DFT results

crystal, case, method, remark, "excess energy per surface area (mean of both faces, relative to the crystal and free H2O at 0 K) [J/m²]", energy relative to the bulk monoclinic (P21/c) phase and free H2O at 0 K [meV per cation]
"free-standing HfO₂ slab (parent phase: cubic Fm-3m, orientation: (100), cation layers: 6)", H₂O coverage of 2 per 25 Å² on each side, one-shot HSE06 on r²SCAN+rVV10 orbitals and geometries, "not checked against measurements; the film left that phase as it relaxed, and what it became depends on the search", -0.503, 105.2